DFT results

cubic Li1 Mg2 Si1 [Fm-3m] by DFT (PBE) → crystal density 1.92 g/cc, formation energy with respect to competing phases 145 meV/atom, cohesive energy 2.33 eV atom⁻¹, D(EF) 0.50 per eV per atom
orthorhombic Gd1 H4 Rh5 [Cccm] by r2SCAN meta-GGA → crystal density 9.99 g/cc, cohesive energy 4.31 eV atom⁻¹, D(EF) 0.56 per eV per atom
orthorhombic Na2 O2 [Immm] by r²SCAN+rVV10 → crystal density 2.54 g/cc, formation energy with respect to competing phases 14 meV/atom, cohesive energy 3.21 eV atom⁻¹ [experiment: Na2 O2 (hexagonal, P-62m): density 2.6 g/cm³]
Ho5In3 [P4/mbm] by r2SCAN meta-GGA → crystal density 8.60 g/cc, formation energy with respect to competing phases 64 meV/atom, D(EF) 0.62 per eV per atom
orthorhombic Be1 S2 Zn1 [Pna2_1] by DFT (PBE) → crystal density 3.36 g/cc, formation energy with respect to competing phases 16 meV/atom, cohesive energy 3.67 eV atom⁻¹
tetragonal Lu1 N1 W4 [I4/mmm] by r2SCAN meta-GGA → crystal density 17.06 g/cc, formation energy with respect to competing phases 134 meV/atom, cohesive energy 7.39 eV atom⁻¹, D(EF) 0.43 per eV per atom
monoclinic Ca3 Cr2 La4 N8 [C2/m] by r2SCAN meta-GGA → crystal density 5.48 g/cc, cohesive energy 5.18 eV atom⁻¹, D(EF) 0.101 per eV per atom
monoclinic Si3 U4 [C2/m] by r2SCAN meta-GGA → crystal density 13.04 g/cc, cohesive energy 5.46 eV atom⁻¹, D(EF) 1.03 per eV per atom
monoclinic La2 Mn1 O6 V1 [C2/m] by r²SCAN+U → crystal density 6.39 g/cc, formation energy with respect to competing phases 10 meV/atom
anatase HfO2 [I41/amd] by r2SCAN meta-GGA → crystal density 8.32 g/cc, formation energy with respect to competing phases 33 meV/atom, cohesive energy 7.78 eV atom⁻¹ [experiment: HfO2 (monoclinic, P21/c): cohesive energy 7.81 eV per atom (atomization enthalpy at 298 K, thermochemical cycle); HfO2 (phase not stated): density 10.108 g/cm³ (X-ray diffraction)]
monoclinic C1 Li2 O3 [Cm] by r2SCAN meta-GGA → crystal density 2.19 g/cc, formation energy with respect to competing phases 23 meV/atom, cohesive energy 5.22 eV atom⁻¹ [experiment: C1 Li2 O3 (zabuyelite, C2/c): density 2.09 g/cm³ (single crystal, 289 K, heavy liquid)]
rhombohedral Be1 Hf1 O3 [R-3c] by DFT (PBE) → crystal density 7.32 g/cc, formation energy with respect to competing phases 116 meV/atom, cohesive energy 6.96 eV atom⁻¹
triclinic I1 Na1 O2 Tl4 [P-1] by r²SCAN+rVV10 → crystal density 7.78 g/cc, cohesive energy 3.01 eV atom⁻¹
Pd4InSb12 [Im-3] by r2SCAN meta-GGA → crystal density 7.64 g/cc, formation energy with respect to competing phases 55 meV/atom, cohesive energy 3.12 eV atom⁻¹, D(EF) 0.55 per eV per atom
cubic Cu4 H1 Mg1 Mn1 [F-43m] by r2SCAN meta-GGA → crystal density 6.33 g/cc, formation energy with respect to competing phases 141 meV/atom, cohesive energy 3.24 eV atom⁻¹, D(EF) 0.27 per eV per atom
tetragonal In1 Mg1 Pd1 [P4/mbm] by r²SCAN+rVV10 → crystal density 7.00 g/cc, formation energy with respect to competing phases 25 meV/atom, cohesive energy 3.48 eV atom⁻¹, D(EF) 0.35 per eV per atom